DFT results

## β-Si3N4(0001) with 6.0 NH2 and 6.0 NH per nm², N atom (in C6H19HfN4; bonded to H, N and Hf; accepting an H bond from N) of the adsorbed product of the step N-Hf(NEtMe)3* + N2H4 → N-Hf(NEtMe)2(NHNH2)* + HNEtMe (earlier: Hf(NEtMe)4 binds at N-H and loses NEtMe as HNEtMe), coverage 0.67 per nm²
r2SCAN ΔSCF on r2SCAN+rVV10 geometries results
remark: its lab check passed, but had no case like this; the product may have lower forms
E_B(N 1s) (adsorbate-free surface E_vac = 0, calibrated to one experimental line): 402.08 eV
N 1s chemical shift referenced to the substrate's own N 1s line: 1.66 eV
initial-state contribution to the N 1s core-level shift relative to the substrate peak: 1.10 eV
final-state (screening) contribution to the N 1s binding energy shift from the substrate line: 0.56 eV

## (101) face of alpha-cristobalite SiO2 carrying 4.9 hydroxyls per square nanometre as single silanols, N atom (in C7H11HfN; bonded to 2 C and Hf; accepting an H bond from O) of the adsorbed product of the step O-Hf(C5H5)(NMe2)2* + H → O-Hf(C5H5)(NMe2)* + HNMe2 (earlier: HfCp(NMe2)3 binds at O-H and loses NMe2 as HNMe2), coverage 0.61 per nm²
PBEsol ΔSCF on r2SCAN+rVV10 geometries results
remark: its lab check passed, but had no case like this; the product may have lower forms
E_B(N 1s) (adsorbate-free surface E_vac = 0, calibrated to one experimental line): 403.18 eV